DFT results

With GGA-PBEsol, we obtain for the band of the Si-O stretch of OH bonded to Si (mixed with the motion of the slab's own bonds; 4 modes per cell) at the reacting site after the step In-O-H* + HfCl4 → In-O-HfCl3* + HCl (earlier: InMe3 binds at O-H and loses Me as CH4, then H2O replaces the grafted group's Me with OH, releasing CH4 (twice)) on α-cristobalite SiO2(101) with 4.9 single silanols per nm² (1.6 nm² cell) (remark: not checked against measurements; another conformer than in r2SCAN+rVV10; the product may have lower forms) an out-of-plane IR intensity per cell of 85 km/mol.